Computed values

| Crystal | Space group | Functional | Result |
|---|---|---|---|
| U2Os3Si5 | C2/c, No. 15 | r2SCAN meta-GGA | Fermi-level DOS projected onto U 6d orbitals (per eV per U atom) 0.25; Fermi-level DOS projected onto U 5f orbitals (per eV per U atom) 1.38; Fermi-level DOS projected onto Os 5d orbitals (per eV per Os atom) 0.27; Fermi-level DOS projected onto Si 3p orbitals (per eV per Si atom) 0.12 |
| Fe7Ni | Im-3m, No. 229 | r2SCAN meta-GGA | Fermi-level DOS projected onto Fe 3d orbitals (per eV per Fe atom) 0.24; Fermi-level DOS projected onto Ni 3d orbitals (per eV per Ni atom) 0.088 |